[HISS] In_i point defect near the interface of a-Al₂O₃ on a-InGaZn₄O₇, 4.6 Å into the amorphous Al2O3 from interface 1, bonded to 5 O at charge +3, bonded to 1 Al + 3 O at charge +1 (remark: one site in one model; one charge is only metastable; includes a wider rearrangement of the stack; not converged with the cell's size; the same calculation in HSE06 missed its lab check): transition level above valence band of amorphous InGaZn4O7 (+3/+2) = 4.35 eV, transition level above valence band of amorphous InGaZn4O7 (+3/+1) = 3.54 eV